First-principles data

Within DFT-HSE06, Zr on Si's site in diamond cubic Si (space group Fd-3m) (remark: not converged with the cell's size; less sure for a partly filled d or f shell) is found to have a (+1/0) CTL above the VBM of 0.12 eV and a (+1/0) CTL below the CBM of 1.02 eV.
gaseous BiH2 (name: bismuth dihydride) was studied in r2SCAN-D4//ωB97X-D3(BJ) (remark: not checked against measurements), where its VIE equals 8.36 eV, its EA (vertical) equals 1.18 eV, its adiabatic electron affinity Eea equals 1.22 eV and its anion vertical detachment energy equals 1.20 eV.
Within DFT-PBEsol, polar orthorhombic (Pca21) HfO2 ((001) film at -2% biaxial strain, uniform polarization reversal through the tetragonal structure) (remark: the same calculation in r2SCAN+rVV10 missed its lab check; real films switch at far lower fields) is found to have an Ec,int from the path's maximum slope, forward direction of 19.3 MV/cm and a backward intrinsic coercive field (maximum-slope estimate from the switching path) of 19.2 MV/cm.
An H atom (neighbours In at 1.83 Å (which has 4 O), In at 2.06 Å (5 O), In at 2.10 Å (4 O); nearest O at 2.42 and 2.56 Å; H at 2.29 Å) at an O vacancy holding two H (charge 0; as two H on metals; the missing O was bonded to 3 In; nearest metals In at 2.0 Å, In at 2.1 Å, In at 2.3 Å, In at 2.8 Å and In at 3.3 Å) in amorphous oxide of In and Zn in the atomic ratio 5:1 was studied in DFT-r2SCAN (remark: such values missed their lab check, which had only other elements; a learned potential made the glass; the sign means little, as η is near 1), where its ²H NMR quadrupolar coupling parameter C_Q equals 0.045 MHz and its electric field gradient asymmetry parameter equals 0.95.
A free-standing (0001) nanofilm (thickness 0.84 nm) of hexagonal VSi2 (space group P6_222, hexagonal) (4 atomic layers, 300 K, current along [11-20]) was studied in PBEsol on rescaled r2SCAN geometries (remark: not checked against measurements), where its width-normalized ballistic conductance at ΔEF = -0.2 eV equals 4.91 G₀/nm, its width-normalized ballistic conductance at ΔEF = -0.1 eV equals 5.06 G₀/nm, its width-normalized ballistic conductance at ΔEF = +0.1 eV equals 4.84 G₀/nm and its width-normalized ballistic conductance at ΔEF = +0.2 eV equals 4.50 G₀/nm.
the dissociation of adsorbed CH3OH into adsorbed CH3O and H on Ru(10-11) was studied in rev-vdW-DF2, where its breaking O-H bond distance at the TS equals 1.27 angstrom, its absolute value of the transition-state imaginary frequency, frozen slab equals 1305 cm⁻¹, its net Bader charge of the adsorbate at the transition state equals -0.25 e and its zero-point vibrational energy correction to the forward reaction barrier equals -0.21 eV.
Within r2SCAN+rVV10, the reaction BCl3(g) → BCl2* + Cl* (dissociative adsorption; the two halves go to neighbouring atoms of two dimers in one row) at whichever two nearby dimer atoms give the lowest path (bare Ge and bare Ge) on clean Ge(001)-(2×1) surface (2.56 nm² cell) is found to have a ZPE shift of the initial-state adsorption energy (before reaction) of -0.01 eV and a ΔE_ZPE of the product state, referenced to the separated reactants of 0.02 eV.
Interstitial Cu at the antiphase boundary on (110) in GaSb (space group F-43m) (charge +1) was studied in HSE06 on r2SCAN geometries (VASP) (remark: not checked against measurements), where its E_seg at the most favorable fault site, negative for attraction to the fault equals -0.071 eV.